Calculated properties

r2SCAN predicts that Al$_3$Ni$_4$Sc$_2$ [Cmce, no. 64] has a cell volume per atom of 14 Å³/atom. r2SCAN predicts that a (001)-oriented Zn$_2$Ba$_4$O surface [P4/mmm, no. 123] has a molecular NH$_3$ adsorption energy (DFT, r2SCAN) of -0.57 eV. r2SCAN gives La4Zn2O [I4/mmm] a cell volume per atom of 27 Å³/atom. r2SCAN predicts that a (100)-oriented Pd$_3$Bi$_3$O$_{11}$ surface [Pn-3, no. 201] has a WF of 5.5 eV. r2SCAN predicts that Pt$_2$Ni [R-3m, no. 166] has a net magnetization of 0.0 μ_B/atom. r2SCAN+U gives NaTi7V7O24(SO4) [P1] a theoretical E$_g$ (direct) of 1.14 eV. the study of a defect (r2SCAN, against HSE06's band edges, with one trapped carrier's self-interaction removed) gives a boron substitutional on silicon in SiS$_2$ [I-42d, no. 122] a dopant E$_{form}$ (mid-gap Fermi level) of 0.59 eV. RPBE gives ThCr2Si2-type SmCo2P2 (001) (remark: on (001), nearest to P) a DFT-RPBE energy of side-by-side N$_2$ dissociation products of -0.70 eV.